First-principles data

| compound | symmetry | case | functional | remark | result | expt. |
|---|---|---|---|---|---|---|
| bare TiN(100) vs. a-SiO2, σ(OH) = 4.1 nm⁻² | - | initial uptake of MoCl5 after the inhibitor methanethiol (100 Pa; a full layer wherever it stays), p_precursor = 10 Pa | transition-state theory on optB88-vdW//r2SCAN+rVV10 (no better than guessing on published processes) | r2SCAN+rVV10 missed its lab check on sticking probabilities; first steps on ideal surfaces, not a film's selectivity; one patch of a glass that a learned potential made; the limits are for a further step that takes 1 s or no time; the slab has a lower form; this approach missed its lab check on selectivity; uptake on SiO2 may be too low; uptake on TiN(100) is rough | lower limit of the base-10 logarithm of the rate of uptake on TiN(100) relative to that on SiO2 at 400 °C -2.5; upper bound on log10(r_TiN(100)/r_SiO2) at 400 °C 0.4 | - |
| a-InGaZnO4 at a low density of 5.53 g/cm³ | - | H atom (neighbours Ga at 1.54 Å (which has 3 O); nearest O at 2.50 and 2.73 Å) at interstitial H (charge -1; as H on metal; nearest metals Ga at 1.5 Å, Ga at 2.5 Å, Ga at 2.6 Å, Zn at 3.2 Å and Ga at 3.4 Å) | DFT (r2SCAN) | such values missed their lab check, which had only other elements; a learned potential made the glass; usually not the lowest form at this charge; includes a lasting rearrangement of the glass | ²H QCC (C_Q) 0.086 MHz; electric field gradient asymmetry parameter 0.08 | - |
| non-crystalline SiO2 with 4.1 surface OH per nm² | - | reaction O-H* + O-ZrCl3* → (O)2ZrCl2* + HCl (later ligand exchange; following O-H* + ZrCl4 → O-ZrCl3* + HCl; the grafted Zr is bonded to one O and one OH of the surface), 1.45 nm² surface cell | r2SCAN+rVV10 | this method missed its lab check on barriers; a higher saddle may lie on the way; one patch of a glass that a learned potential made; the saddle may be that of another motion | activation barrier 0.54 eV; ΔE‡_rev (adsorbed products) 0.00 eV; energetic span of the reaction path, desorption included (largest rise from any state to a later one) 0.92 eV | - |
| an adlayer of atomic C on Ir(211) | - | 1.09 nm² cell | rev-vdW-DF2 | - | work function Φ at 0.9 nm⁻² 5.62 eV; layer-averaged Bader charge of the adsorbates at a surface density of 0.9 nm⁻² -0.49 e; work function Φ at 3.7 nm⁻² 5.75 eV; layer-averaged Bader charge of the adsorbates at a surface density of 3.7 nm⁻² -0.52 e; work function Φ at 5.5 nm⁻² 5.80 eV; layer-averaged Bader charge of the adsorbates at a surface density of 5.5 nm⁻² -0.52 e | - |
| Al(CH3O)I2 adsorbed on the Al-terminated Al3Ta(110) surface | - | - | detailed balance with unit sticking on optB88-vdW//rev-vdW-DF2 | the same calculation in rev-vdW-DF2 missed its lab check on binding energies | log10 of the desorption rate constant in s⁻¹ at 200 °C -13.5; log10 of the desorption rate constant in s⁻¹ at 300 °C -7.9; log10 of the desorption rate constant in s⁻¹ at 400 °C -4.1 | - |
| reaction Ru(PhEt)(chd)* → Ru(chd)* + PhEt* on Ru(0001) precovered with 5.0 O per nm² | - | 1.59 nm² cell, PhEt: ethylbenzene, chd: 1,3-cyclohexadiene | optB88-vdW//rev-vdW-DF2 | the same calculation in rev-vdW-DF2 missed its lab check on clean surfaces' barriers; DFT didn't follow the whole path; the saddle is mainly another motion than the bond's breaking | activation energy from the adsorbed reactant 1.07 eV | - |
| the gas-phase oxidative addition Co(CO)3 + Si2H6 → Co(SiH3)2(CO)3 | - | - | ωB97X-D3(BJ) | - | Co Hirshfeld charge (first reactant) 0.06 e; interatomic distance of the second reactant's Si–Si bond involved in the reaction 2.33 Å; Si–Si Mayer BO (reacting bond of reactant 2) 0.95; Hirshfeld partial charge on Si at the reaction site of the second reactant 0.2 e | - |
| the gas-phase dissociative ionization e⁻ + As(vinyl) → As⁺ + C2H3 + 2 e⁻ | - | - | r2SCAN-D4//ωB97X-D3(BJ) | not checked against measurements; an atom's spin-orbit lowering may be too small | E_th (thermochemical, 0 K) 12.83 eV | - |
| bare Mo(110) | - | Ru atom (bonded to 7 C, and to Mo of the surface) of intact adsorbed tricarbonyl(2,3-dimethylbutadiene)ruthenium, coverage 0.89 per nm² | RPBE ΔSCF on r2SCAN+rVV10 geometries | its lab check passed, but had no case like this; its calibration, in a metal, may not carry over; at best metastable, as a reacted form is lower; less sure for a transition metal in a compound | Ru 3d5/2 BE (vs. E_F, one-point calibration to experiment) 280.65 eV | - |
| bare (0001) surface of α-Al2O3 | - | Mo atom (in Cl4Mo; bonded to 4 Cl, and to 3 O of the surface) of the adsorbed product of the step MoCl5 → MoCl4* + Cl*, coverage 0.73 × 10¹⁴ cm⁻² | r2SCAN+rVV10 | the product may have lower forms | minimum Mo–Cl bond length 2.31 Å; largest bonded Mo–Cl distance 2.63 Å; smallest r(Mo–O) to a substrate atom 1.87 Å; maximum bond length r_max(Mo–O_surf) 2.19 Å; height above the topmost non-hydrogen atom of the adsorbate-free surface 1.4 Å | - |
| interface between SiO2 and Si(001) in model 3 | - | Si dangling bond (backed by three Si, a centre of the Pb family) with added F near the interface, located in Si, interface 1 at a distance of 0.9 Å | DFT (r2SCAN) | one site in one model; the site was built around H, so may be tight; a lower structure may be missing; not checked against measurements | passivation reaction energy ΔE_r (products minus reactants, F2 molecules as the atom reservoir, E_F at mid-gap of Si) -4.89 eV; ΔE_rxn for passivation (HF in, 1/2 H2 out, E_F at Si midgap, neg. = exothermic) -2.08 eV | - |
| interstitial F in amorphous In-Ga-Zn-O with an In:Ga:Zn atomic ratio of 2:1:1 | - | fluoride site at q = -1, bond lengths F–In 2.15 and 2.24 Å, F–Zn 2.23 Å, E_F at the CBM, referenced to ½F2 | DFT (r2SCAN) | a learned potential made the glass; not checked against measurements; one site in one model | energy required to form the defect in charge state -1 -3.06 eV | - |
| layer of H adatoms on the (0001) surface of Co | - | surface cell area 0.85 nm² | rev-vdW-DF2 | - | work function Φ at 9.4 nm⁻² 5.21 eV; layer-averaged Bader charge of the adsorbates at a surface density of 9.4 nm⁻² -0.29 e; work function Φ at 11.8 nm⁻² 5.20 eV; layer-averaged Bader charge of the adsorbates at a surface density of 11.8 nm⁻² -0.28 e; work function Φ at 14.1 nm⁻² 5.16 eV; layer-averaged Bader charge of the adsorbates at a surface density of 14.1 nm⁻² -0.27 e | - |
| Cu | Fm-3m, no. 225 | interstitial nitrogen atom paired with a substitutional phosphorus atom on the copper site, 108-site supercell, pair separation 4.02 Å, 1 common host neighbor, N coordinated by 6 Cu | RPBE on rescaled r2SCAN geometries | not checked against measurements; may not be converged with the k-mesh | binding energy E_b (positive values indicate an attractive interaction) -0.019 eV | - |
| hydroxylated monoclinic ZrO2(-111), with 4.5 bridging OH per nm² | - | reaction C5H7O2* + H* → Hacac at a full inhibitor layer of acetylacetone (enol) (bound by Hacac + OH* → C5H7O2* + H2O; 3.0 per nm²), 1.33 nm² cell | transition-state theory on r2SCAN+rVV10 | this method missed its lab check on layers' densities and losses; a higher saddle may lie on the way; from a constrained structure, not a true saddle; the loss may only thin the layer; with estimated vibrations | log10(net TOF / s⁻¹) at 150 °C, without competing reactions -21.4; log10(net TOF / s⁻¹) at 250 °C, without competing reactions -14.8; log10(net TOF / s⁻¹) at 350 °C, without competing reactions -10.2; log10(net TOF / s⁻¹) at 450 °C, without competing reactions -6.9 | - |
| the reaction Ti(CH3)2Cp2* → Ti(CH2)(CH3)Cp2* + H* on Si-terminated C49-TiSi2(021) (axes a < c < b) | - | - | harmonic transition-state theory on r2SCAN+rVV10//rev-vdW-DF2 | the same calculation in rev-vdW-DF2 missed its lab check on barriers | log10 of the forward rate constant in s⁻¹ at 200 °C 0.5; log10 of the forward rate constant in s⁻¹ at 300 °C 2.6; log10 of the forward rate constant in s⁻¹ at 400 °C 4.2; log₁₀(k_−1/s⁻¹), reverse step, per site with θ = 1 for each reacting adsorbate, T = 300 °C -2.6; log10 of the reaction probability per incident gas molecule at 300 °C -3.7 | - |
| zinc blende BP | - | oxygen at the phosphorus position (O_P) | DD-RSH-CAM | this method missed its lab check on levels | emission linewidth at 300 K for electron capture by the +1 charge state 0.26 eV | - |
| Cl-Si(100) surface (2×1, 1 Cl on each dimer atom) | - | etch step (*Si)2(*SiCl)Si• + CF4(g) → (*Si)2(*SiCl)SiF + CF3(g) (the dangling bond taking F from CF4), 1.18 nm² surface cell | HSE06-D3(BJ)//r2SCAN+rVV10 | its k-points omit Γ, so the gap may be too wide | vacuum-aligned lowest unoccupied level of the product slab, free of gaseous products -4.66 eV | - |
| (0001) face of beta-Si3N4 carrying 6.0 NH2 sites and 6.0 NH sites per nm² | - | band of the symmetric N-H stretch of weakly hydrogen-bonded NH2 bonded to Si (2 modes per cell) at the reacting site after the step Mo(CO)6 → Mo(CO)5* + CO, cell area 1.5 nm² | rev-vdW-DF2 | such values missed their lab check in r2SCAN+rVV10; the product may have lower forms | mean harmonic wavenumber weighted by IR intensity 3420 1/cm | - |
| Ca2CdPd2 | Immm, no. 71 | r2SCAN-optimized geometry with lattice parameters a < b < c | LAK + Boltzmann transport with a constant relaxation time | the same calculation in r2SCAN missed its lab check on Hall coefficients for a constant mean free path | ordinary R_H (B ∥ a, B → 0, 295 K) -1.19 ×10⁻¹⁰ m³/C; ordinary low-field Hall coefficient R_H for B ∥ b at 295 K (negative for electrons) -1.02 ×10⁻¹⁰ m³/C; low-field ordinary Hall coefficient R_H at 295 K for B ∥ c -2.42 ×10⁻¹⁰ m³/C; directionally averaged low-field Hall coefficient R_0 at T = 295 K -1.54 ×10⁻¹⁰ m³/C | - |
| (111) surface of TiN with a full oxygen overlayer where the next nitrogen layer would lie and hydrogen on every third oxygen atom | - | C atom (bonded to 3 H and C; one of 3 alike) of intact adsorbed AlEt3, coverage 1.08 × 10¹⁴ cm⁻² | PBEsol ΔSCF on r2SCAN+rVV10 geometries | not checked against measurements; an idealized termination; the hole is probably overscreened in this small cell | core-level C 1s binding-energy shift (relative to C bonded to 3 H and C in gaseous AlEt3, after adding the adsorbate-free surface's work function) -2.24 eV | - |
| gas-phase reaction Se(NEt2)2 → Se(NEt2) + NEt2 | - | - | a collision-limit estimate on r2SCAN-D4//PBE0-D3(BJ) | not checked against measurements | log10(k∞,max/s⁻¹) at 200 °C 4.6; log10(k∞,max/s⁻¹) at 300 °C 7.3; log10(k∞,max/s⁻¹) at 400 °C 9.2 | - |
| amorphous In-Ga oxide (In:Ga = 1:1) | - | In atom (bonded to 5 O; 3.75 Å from the defect) at an O vacancy holding one H (charge +1; as H on metal; the missing O was bonded to 2 In and 1 Ga; nearest metals Ga at 1.7 Å, In at 2.1 Å, In at 2.8 Å, Ga at 3.1 Å and Ga at 3.2 Å) | DFT (r2SCAN) | not checked against measurements; a learned potential made the glass; without the cell's charged background, about 0.2 eV higher per unit of positive charge; with the core hole its sign may differ | In 1s BE shift (initial state only) vs. mean In BE of the defect-free film 0.16 eV; initial-state In 1s core-level binding energy shift relative to the same atom in the defect-free structure 0.07 eV | - |
| wurtzite CdS | - | phosphorus at the sulfur position (P_S) | hybrid DFT (HSE06) | a charge may not be stable; not checked against measurements | (1+/0) defect level above the top of the valence band 0.62 eV; (1+/0) defect level below the bottom of the conduction band 1.61 eV; (0/1-) defect level above the top of the valence band 0.81 eV; (0/1-) defect level below the bottom of the conduction band 1.42 eV | CdS (P63mc): defect level above the valence band = 600 meV (for P, acceptor, deeper of two listed levels), defect level above the valence band = 0.78 eV (for P, deep acceptor, substitutional) |